We ran RPBE//rev-vdW-DF2 on the reaction Ru(chd)(CO)3* → Ru(chd)(CO)2* + CO* on Ru(0001) precovered with 7.5 NH per nm² (1.59 nm² cell, chd: 1,3-cyclohexadiene) (remark: the top lies below the separated reactants or products) and found that its transition-state level on the energy profile, with the gas-phase reactant as zero is 0.08 eV and its ΔΔE_TS (covered − clean, each vs. gas phase) is 1.13 eV.
When the reaction CH3OH* → CH3O* + H* on Mo(110) precovered with 6.2 Br per nm² (1.12 nm² cell) is calculated with optB88-vdW//rev-vdW-DF2 (remark: the same calculation in rev-vdW-DF2 missed its lab check on clean surfaces' barriers; any barrier to entering the layer is left out), the transition-state level on the energy profile, with the gas-phase reactant as zero is -0.41 eV.
When scission of surface-bound RhCl(PF3)2 into surface-bound RhCl(PF3) and PF3 on Rh(111) predosed with Cl to 6.4 atoms/nm² (1.57 nm² surface supercell) is calculated with r²SCAN+rVV10//rev-vdW-DF2 (remark: the same calculation in rev-vdW-DF2 missed its lab check on clean surfaces' barriers; the saddle has no imaginary mode on a rigid slab; any barrier to entering the layer is left out; the saddle is mainly another motion than the bond's breaking; the slab's lower magnetic state isn't used), the transition-state level on the energy profile, with the gas-phase reactant as zero is -0.70 eV.